| formula | symmetry | method | result |
|---|---|---|---|
| Mg6Pd2In | Immm | r2SCAN | colour CIELAB (L*) 91; colour CIELAB (a*) 0.00; colour CIELAB (b*) 3; colour CIELAB (C*) 3 |
| orthorhombic Ti₃PdC | Cmcm, no. 63 | r2SCAN | wavelength (dip in reflectance) 420 nm; reflectance (dip in reflectance) 40 % |
| Cs3Na2NpS6 | C2/m | r²SCAN+rVV10 | calculated band gap 0.50 eV |
| rhombohedral RaAsH | R3m, no. 160 | r²SCAN + spin-orbit coupling | valence spin splitting 0.00 meV; conduction spin splitting 11 meV; conduction spin splitting coefficient α 0.35 eV Å |
| monoclinic LaMg₃Zn₂ | C2/m, no. 12 | r2SCAN | electrons per atom (filled shells, La 5d) 2.9; band centre from the Fermi level (filled shells, La 5d) -1.26 eV; electrons per atom (filled shells, La 4f) 0.1; band centre from the Fermi level (filled shells, La 4f) -1.00 eV; electrons per atom (filled shells, Zn 3d) 10; band centre from the Fermi level (filled shells, Zn 3d) -7.20 eV |
| trigonal SmTbCF₂ | P3m1, no. 156 | r2SCAN | nearest neighbours (Tb–F) 2.39 Å; nearest neighbours (Sm–F) 2.45 Å; nearest neighbours (Tb–C) 2.56 Å |
| orthorhombic Y₂ScSbO₇ | Imma, no. 74 | r2SCAN | shear modulus 103 GPa; Young's modulus 259 GPa; Poisson ratio 0.26; density 5.47 g/cm³; hydrostatic bulk modulus 179 GPa; universal anisotropy index 0.03 |
| CoPt8 | I4/mmm | r2SCAN | calculated band gap 0.00 eV |